Simulation summary

r²SCAN+D3(BJ) gives ZrTiTe₄ (P2/m) (-1% uniaxial strain along [001]) a V/N of 28.7 Å3/atom.